compound	space group	theory	result
quadruple perovskite BiCu₃Mn₄O₁₂	-	r2SCAN	site magnetic moment (max.) 2.73 μB; magnetization 0.60 T; magnitude of the spin polarisation of the Fermi-level density of states 100 %
Tl₂CoBr₄	P2₁/m	r2SCAN+rVV10	site magnetic moment (max.) 2.46 μB; magnetization 0.00 T; ferromagnetic stabilization energy relative to the lowest competing magnetic order -3 meV per magnetic atom
MgFeCrO₄	Imma	r2SCAN+U	site magnetic moment (max.) 3.77 μB; magnetization 0.32 T; ferromagnetic stabilization energy relative to the lowest competing magnetic order -119.6 meV per magnetic atom
V₃Fe₂RuSb₃	Imm2	r2SCAN+rVV10	site magnetic moment (max.) 1.53 μB; magnetization 0.00 T; magnitude of the spin polarisation of the Fermi-level density of states 100 %